Simulation summary

Task: estimate the transition-state theory on rev-vdW-DF2//r²SCAN+rVV10 result for Mo(C6H6)2 adsorbed on a full inhibitor layer of bis(dimethylamino)dimethylsilane (bound by SiMe2(NMe2)2 + H* → SiC4H12N* + C2H7N; 2.1 per nm²) on a-SiO₂ (4.1 OH/nm²) (slab cell with a surface area of 1.45 nm²) (remark: not checked against measurements; a structure isn't fully relaxed; one patch of a glass that a learned potential made; the slab has a lower form; with estimated vibrations).
Answer: kB T² d ln k_des/dT for molecular desorption at 250 °C 0.56 eV, decadic logarithm of the molecular desorption rate constant in s⁻¹ at 150 °C 9.7, decadic logarithm of the molecular desorption rate constant in s⁻¹ at 250 °C 11.0 and decadic logarithm of the molecular desorption rate constant in s⁻¹ at 350 °C 11.9

Task: estimate the transition-state theory on ωB97M-V//r²SCAN+rVV10 result for trimethylgallium adsorbed on a full inhibitor layer of (dimethylamino)trimethylsilane (bound by SiMe3(NMe2) + H* → SiC3H9* + C2H7N; 2.7 per nm²), less one molecule per cell, on a-Al₂O₃ (7.2 OH/nm²) (slab cell with a surface area of 1.11 nm²) (remark: not checked against measurements; one patch of a glass that a learned potential made; the slab has a lower form; with estimated vibrations).
Answer: kB T² d ln k_des/dT for molecular desorption at 250 °C 1.28 eV, decadic logarithm of the molecular desorption rate constant in s⁻¹ at 150 °C 4.5, decadic logarithm of the molecular desorption rate constant in s⁻¹ at 250 °C 7.4 and decadic logarithm of the molecular desorption rate constant in s⁻¹ at 350 °C 9.4

Task: estimate the transition-state theory on r²SCAN+rVV10 result for tetrakis(dimethylamido)hafnium adsorbed on W (110), bare (slab cell with a surface area of 1.13 nm²).
Answer: kB T² d ln k_des/dT for molecular desorption at 250 °C 3.99 eV, log10 A (s⁻¹), molecular desorption, 250 °C 23.8, decadic logarithm of the molecular desorption rate constant in s⁻¹ at 150 °C -23.7, decadic logarithm of the molecular desorption rate constant in s⁻¹ at 250 °C -14.6, decadic logarithm of the molecular desorption rate constant in s⁻¹ at 350 °C -8.5 and decadic logarithm of the molecular desorption rate constant in s⁻¹ at 450 °C -4.1

Task: estimate the transition-state theory on r²SCAN+rVV10 result for (cyclopentadienyl)tris(dimethylamido)hafnium adsorbed on a full inhibitor layer of trimethoxy(propyl)silane (bound by Si(nPr)(OMe)3 → SiC6H15O3* + ½ H2; 1.9 per nm²), less one molecule per cell, on Ru (0001), bare (slab cell with a surface area of 1.57 nm²) (remark: not checked against measurements; with estimated vibrations).
Answer: kB T² d ln k_des/dT for molecular desorption at 250 °C 2.11 eV, log10 A (s⁻¹), molecular desorption, 250 °C 23.9, decadic logarithm of the molecular desorption rate constant in s⁻¹ at 150 °C -1.3, decadic logarithm of the molecular desorption rate constant in s⁻¹ at 250 °C 3.5 and decadic logarithm of the molecular desorption rate constant in s⁻¹ at 350 °C 6.8

Task: estimate the transition-state theory on rev-vdW-DF2//r²SCAN+rVV10 result for bis(cyclopentadienyl)ruthenium adsorbed on a full inhibitor layer of bis(dimethylamino)dimethylsilane (bound by SiMe2(NMe2)2 → SiC4H12N* + C2H6N*; 1.1 per nm²) on bare TiN(100) (1.78 nm² cell) (remark: not checked against measurements; its electronic state is in doubt; with estimated vibrations).
Answer: kB T² d ln k_des/dT for molecular desorption at 250 °C 0.42 eV, decadic logarithm of the molecular desorption rate constant in s⁻¹ at 150 °C 11.3, decadic logarithm of the molecular desorption rate constant in s⁻¹ at 250 °C 12.3 and decadic logarithm of the molecular desorption rate constant in s⁻¹ at 350 °C 12.9

Q: What does transition-state theory on rev-vdW-DF2//r²SCAN+rVV10 give for MoOF4 adsorbed on a full inhibitor layer of (dimethylamino)trimethylsilane (bound by SiMe3(NMe2) → SiC5H14N* + ½ H2; 2.0 per nm²), less one molecule per cell, on Mo (110), bare (slab cell with a surface area of 1.54 nm²) (remark: not checked against measurements; its electronic state is in doubt; with estimated vibrations)?
A: The kB T² d ln k_des/dT for molecular desorption at 400 °C is 3.70 eV, the decadic logarithm of the molecular desorption rate constant in s⁻¹ at 250 °C is -18.5, the decadic logarithm of the molecular desorption rate constant in s⁻¹ at 400 °C is -10.5 and the decadic logarithm of the molecular desorption rate constant in s⁻¹ at 550 °C is -5.5.

Q: What does transition-state theory on r²SCAN+rVV10 give for pinacolborane adsorbed on a-Si₃N₄ with an areal density of 4.3 per nm² for NH₂ and 4.3 per nm² for NH (slab cell with a surface area of 1.16 nm²) (remark: not checked against measurements; one patch of a glass that a learned potential made; the slab has a lower form)?
A: The kB T² d ln k_des/dT for molecular desorption at 250 °C is 0.83 eV, the log10 A (s⁻¹), molecular desorption, 250 °C is 18.3, the decadic logarithm of the molecular desorption rate constant in s⁻¹ at 150 °C is 8.4, the decadic logarithm of the molecular desorption rate constant in s⁻¹ at 250 °C is 10.3, the decadic logarithm of the molecular desorption rate constant in s⁻¹ at 350 °C is 11.6 and the decadic logarithm of the molecular desorption rate constant in s⁻¹ at 450 °C is 12.5.

Q: What does transition-state theory on r²SCAN+rVV10 give for HfCl4 adsorbed on a full inhibitor layer of butanethiol (bound by BuSH + OH* → C4H9S* + H2O; 3.3 per nm²), less one molecule per cell, on amorphous HfO2 with 6.7 OH per nm² (1.19 nm² cell) (remark: not checked against measurements; one patch of a glass that a learned potential made; with estimated vibrations)?
A: The kB T² d ln k_des/dT for molecular desorption at 250 °C is 1.70 eV, the log10 A (s⁻¹), molecular desorption, 250 °C is 17.1, the decadic logarithm of the molecular desorption rate constant in s⁻¹ at 150 °C is -3.2, the decadic logarithm of the molecular desorption rate constant in s⁻¹ at 250 °C is 0.7 and the decadic logarithm of the molecular desorption rate constant in s⁻¹ at 350 °C is 3.3.

Q: What does transition-state theory on r²SCAN+rVV10 give for bis(cyclopentadienyl)ruthenium adsorbed on a full inhibitor layer of acetylacetone (enol) (bound by Hacac → C5H7O2* + ½ H2; 2.7 per nm²), less one molecule per cell, on Cu (111), bare (slab cell with a surface area of 1.48 nm²) (remark: not checked against measurements; with estimated vibrations)?
A: The kB T² d ln k_des/dT for molecular desorption at 250 °C is 0.91 eV, the log10 A (s⁻¹), molecular desorption, 250 °C is 16.3, the decadic logarithm of the molecular desorption rate constant in s⁻¹ at 150 °C is 5.5, the decadic logarithm of the molecular desorption rate constant in s⁻¹ at 250 °C is 7.6 and the decadic logarithm of the molecular desorption rate constant in s⁻¹ at 350 °C is 9.0.